formula & space group & system & functional & ionization potential [eV] \\
\hline
PtSr$_{8}$Si$_{2}$O$_{14}$(001) surface & #5 & outermost layer SrO, subsurface O, from the bulk band edges & HSE06 & 4.4 \\
MnSiF$_{6}$(01-12) surface & #148 & outermost layer F, subsurface 2 F, from the bulk band edges & r²SCAN+U & 8.4 \\
ZnLa$_{2}$O$_{4}$(001) surface & #12 & outermost layer O, subsurface La, from the bulk band edges & r2SCAN & 5.7 \\
PdBi$_{2}$Li$_{8}$O$_{10}$(20-5) surface & #12 & outermost layer PdBi2Li8O10, subsurface PdBi2Li8O10, from the bulk band edges & HSE06 & 6.3 \\